Simulation summary

compound	case	functional	remark	result
OSG network (SiCOH) of composition Si27C18O45H54 with 1.5 silicon atoms per CH3 group	one Ne atom, bottleneck geometry for a single cell: centre to nearest atom of the empty glass 2.07 Å, shortest guest–glass separation Ne···H 2.48 Å	PBE0-D3(BJ) on r2SCAN+rVV10 geometries	not checked against measurements; the glass is a bond-switching model	gas permeation barrier, taken as the maximum insertion energy along the easiest path through the glass with respect to the free gas 0.03 eV; bottleneck energy of the easiest diffusion path through the glass, relative to the most stable site 0.07 eV
amorphous-phase SiO2	one CO2 molecule	r2SCAN on r2SCAN+rVV10 geometries	not checked against measurements; a learned potential made the glass	activation energy for permeation, from the gas phase to the top of the easiest path through the glass (median of 5 cells) 0.93 eV; median diffusion activation energy ED (5 cells, maximum along the most favourable pathway through the glass, measured from the most stable site) 1.10 eV